Calculations on a neutral He interstitial in Ca6Sn2O (space group P-3m1) (27-atom cell) with r²SCAN yield a largest displacement magnitude among host-lattice atoms of 0.232 angstrom. With r²SCAN, we obtain for FrYO2 (space group P6_3/mmc) a calculated largest energy gap near the Fermi level of 3.195 eV and a calculated HOMO-LUMO gap of 3.195 eV.